Simulation summary

Within TASK, V_O with added Se near the a-SiO2/a-InGaZnO4 interface (model 2) (z = 1.2 Å into amorphous InGaZnO4, with z = 0 at interface 1) (remark: one site in one model; a metastable level in HSE06; the glass itself may hold the carrier; includes a wider rearrangement of the stack; the same calculation in HSE06 missed its lab check) is found to have a transition level above valence band of amorphous InGaZnO4 (+1/0) of 0.19 eV.

Within r²SCAN, V_O with added S near the a-Al2O3/a-InGaZnO4 interface (z = 0.6 Å into amorphous Al2O3, with z = 0 at interface 1) (remark: one site in one model; includes a wider rearrangement of the stack; its depth differs with its charge; the same calculation in HSE06 missed its lab check) is found to have a transition level above valence band of amorphous InGaZnO4 (+4/+2) of 0.84 eV.

Within TASK, oxygen vacancy near the a-HfO2/a-InGaZnO4 interface (at a depth of 6.4 Å in amorphous InGaZnO4 from interface 1, with 1 Ga, 2 In and 1 Zn nearest neighbors) (remark: one site in one model; one charge is only metastable; the defect moves or rebonds away from this site; not converged with the cell's size; a lower structure may be missing; the same calculation in HSE06 missed its lab check) is found to have a transition level above valence band of amorphous InGaZnO4 (+2/+1) of 3.67 eV.